Computed values

Crystal	Symmetry	Theory	Result	experimental value
CoF3	Pnma	r2SCAN+U	calculated density 3.91 g/cm³; decomposition energy (negative if stable) -127 meV atom⁻¹	CoF3 (phase not stated): density = 3.88 g/cm³ (hexagonal crystals)
SrTeF6	I-4	DFT (r2SCAN)	calculated density 3.32 g/cm³; decomposition energy (negative if stable) 52 meV atom⁻¹; atomization energy per atom 4.12 eV/atom	-